Relaxed structures from a DFT study of a recoiling O atom in InGaZnO4; layered, Ga/Zn-ordered structure, axes b < a < c, bonded to 1 Ga and 3 In, 182-atom cell at 0 K, 28° from pointing at a bonded neighbour, on a line that passes 1.1 Å from the In atom 2.0 Å ahead

They can include metastable forms, forms that only their symmetry keeps from distorting, and reference structures, such as a clean host or a free molecule. Many lattices were held, and may come from another functional. Learned potentials proposed many of the starting structures, and made any amorphous part.

A supercell after a recoil (26 Ga, 26 In, 104 O and 26 Zn atoms), relaxed in r2SCAN:
182
Lattice="-9.5233 -3.3002 -8.601 7.7656 -6.6004 -8.5974 3.7603 -9.9006 8.5998" pbc="T T T"
Zn -0.864 -9.907 -15.927
O -3.764 -8.239 -14.016
O -0.912 -9.914 -13.937
In -2.825 -9.929 -12.991
In 0.099 -8.25 -13.035
In 0.055 -11.551 -12.908
O 1.028 -9.873 -11.922
O -1.848 -8.266 -11.866
O -4.724 -6.587 -11.902
O 1.004 -13.192 -11.848
O -1.849 -11.533 -11.743
O 3.889 -8.26 -11.744
Ga -1.751 -8.555 -10.085
Zn 1.091 -9.99 -9.981
Zn 1.008 -6.606 -9.966
Zn 1.006 -16.526 -9.866
Zn 1.02 -13.226 -9.861
Zn -4.945 -6.564 -9.918
O -2.979 -6.285 -9.894
Ga -1.81 -11.643 -9.794
Ga 3.911 -11.562 -9.79
Ga 3.881 -8.255 -9.803
Ga -7.668 -4.937 -9.808
O 2.989 -13.213 -9.608
O 2.987 -9.91 -9.576
O 2.942 -6.621 -9.59
O -0.003 -14.863 -9.492
O 0.036 -11.541 -9.469
O -2.713 -10.004 -9.498
O 0.001 -8.34 -9.49
O 5.734 -8.254 -9.496
O -5.827 -4.893 -9.513
O -2.563 -7.318 -8.965
O 3.936 -14.857 -7.659
O 3.939 -11.556 -7.66
O -1.849 -4.966 -7.68
O 0.921 -16.515 -7.557
O -1.803 -11.591 -7.603
O -4.803 -9.891 -7.568
O 6.675 -9.917 -7.568
Ga 0.047 -8.284 -7.563
O 3.9 -8.253 -7.634
O -4.849 -6.581 -7.564
O -7.623 -4.967 -7.636
O 0.937 -13.211 -7.538
O 6.668 -6.615 -7.519
Ga 0.007 -14.864 -7.357
O 0.954 -9.892 -7.409
Ga 5.756 -8.267 -7.356
O 0.907 -6.65 -7.442
Zn 2.901 -16.502 -7.32
Zn -2.854 -13.222 -7.265
Zn 2.915 -13.21 -7.284
Ga 0.039 -11.56 -7.292
Ga 5.788 -11.57 -7.338
Ga -5.742 -8.241 -7.336
Ga -0.006 -4.97 -7.301
Ga -5.771 -4.946 -7.346
Zn -2.808 -9.93 -7.212
Zn 2.932 -9.913 -7.232
Zn 2.893 -6.614 -7.236
Zn -2.847 -6.602 -7.119
O -1.566 -8.335 -6.719
O 5.777 -14.863 -5.41
O -0.005 -14.842 -5.414
O 5.78 -11.562 -5.398
O 0.027 -11.543 -5.356
O 5.748 -8.287 -5.409
O -5.779 -8.249 -5.396
O -0.004 -4.967 -5.366
O -5.78 -4.942 -5.401
O 2.838 -16.487 -5.326
O -2.917 -13.208 -5.281
O 2.873 -13.184 -5.305
O 8.601 -9.914 -5.285
O -2.896 -3.302 -5.288
O -3.018 -10.011 -5.245
O 2.854 -9.899 -5.244
O 2.841 -6.602 -5.244
O -3.002 -6.526 -5.215
In -2.049 -8.278 -4.415
In 0.942 -16.468 -4.308
In 6.717 -16.509 -4.275
In 3.845 -14.85 -4.326
In -1.945 -14.842 -4.286
In 0.967 -13.215 -4.297
In 6.722 -13.218 -4.266
In -1.937 -11.57 -4.261
In 3.872 -11.568 -4.275
In 9.582 -11.558 -4.274
In 6.722 -9.914 -4.252
In 3.854 -4.936 -4.283
In -4.807 -3.303 -4.306
In 0.945 -3.267 -4.286
In -4.867 -9.923 -4.236
In 3.852 -8.25 -4.246
In -4.872 -6.587 -4.22
In -1.941 -4.944 -4.229
In 1.031 -9.995 -4.139
In 1.019 -6.499 -4.133
O -0.93 -9.81 -3.386
O -0.936 -6.718 -3.389
O 4.784 -16.537 -3.314
O -0.935 -13.202 -3.27
O 4.82 -13.228 -3.267
O 4.823 -9.91 -3.252
O 4.854 -6.588 -3.257
O -0.95 -3.305 -3.258
O 1.951 -14.817 -3.179
O -6.749 -9.908 -3.248
O -3.887 -8.26 -3.162
O 1.891 -8.244 -3.174
O 7.652 -14.875 -3.13
O -3.873 -11.578 -3.128
O 1.96 -11.602 -3.12
O 7.664 -11.57 -3.138
O -3.886 -4.929 -3.128
O 1.934 -4.883 -3.117
Zn -0.981 -13.196 -1.284
Zn 4.784 -13.209 -1.286
Zn -0.993 -9.873 -1.338
Zn 4.783 -9.899 -1.265
Zn -0.993 -6.623 -1.346
Zn 4.795 -6.601 -1.254
Zn -1.006 -3.301 -1.269
Ga 7.648 -14.878 -1.184
Ga 1.97 -14.714 -1.232
Ga -3.855 -11.558 -1.205
Ga 7.667 -11.593 -1.197
Ga 1.921 -11.524 -1.175
Ga -3.86 -8.263 -1.22
Ga 1.902 -8.242 -1.182
Ga 1.893 -4.938 -1.17
O 0.977 -9.89 -1.092
O 0.971 -6.594 -1.084
O -4.807 -13.192 -0.973
O 6.74 -13.226 -0.991
O 0.989 -13.148 -0.998
O -4.781 -9.909 -1.006
O 6.761 -9.939 -0.996
O -1.992 -4.983 -0.957
O 0.967 -3.294 -0.987
O 3.792 -14.89 -0.884
O 9.503 -14.873 -0.89
O 3.777 -11.561 -0.884
O -1.989 -11.524 -0.944
O -2.005 -8.25 -0.936
O 3.76 -8.246 -0.927
O 3.753 -4.961 -0.906
O -3.823 -11.552 0.944
O 1.91 -11.528 0.938
O 1.913 -8.25 0.91
O 1.913 -4.973 0.938
O 7.656 -14.871 0.959
O -1.071 -13.204 1.03
O 7.674 -11.574 0.956
O -1.051 -9.892 1.021
O 4.691 -9.89 1.048
O -1.066 -6.611 1.037
O 4.659 -13.22 1.074
Ga 9.518 -14.859 1.241
Ga -1.964 -11.543 1.211
Ga -1.979 -8.257 1.244
Zn 0.901 -13.205 1.327
Zn 6.639 -13.207 1.333
Ga 3.77 -11.545 1.254
Ga 3.779 -8.239 1.259
Zn 0.893 -6.613 1.348
Zn 0.886 -3.313 1.327
Zn 0.9 -9.898 1.358
O -1.967 -11.546 3.155
O 3.745 -11.541 3.192
O 3.722 -8.254 3.193
O 6.601 -13.201 3.313
O 0.85 -9.906 3.326
O 0.849 -6.617 3.323
In 1.825 -11.555 4.335
In 4.699 -9.894 4.315
In 1.814 -8.264 4.345
O 2.804 -9.909 5.338
O 5.642 -11.539 5.452
Zn 2.755 -9.916 7.317
